Computed values

crystal; space group; case; method; result
MnV4W3; P4/mmm, No. 123; -; r2SCAN+rVV10; electronic density of states near the Fermi level (within about 0.2 eV) 0.578 states/eV per atom
Li2O; P4_2/mnm, No. 136; (001) face, 13.8 Å film; mTASK; ionisation energy 4.68 eV
GaOSc3; P6_3/mmc, No. 194; (10-10) face, 15.8 Å film; HSEsol; theoretical E_gap 0.00 eV
MgO; Ibam, No. 72; nitrogen incorporated on the oxygen sublattice (site 1 of 3), 1 in 24; HSE06; "theoretical E_LUMO − E_HOMO 2.554 eV; total magnetic moment per cell 1 Bohr magnetons; maximum spin magnetic moment on a single atom 0.536 Bohr magnetons"